Simulation summary

reaction Pt(acac)* → Pt* + acac* on Pt(111), acac: acetylacetonate by rev-vdW-DF2 (remark: this method puts whole depositions too far uphill) → reaction energy (each species adsorbed separately) 0.57 eV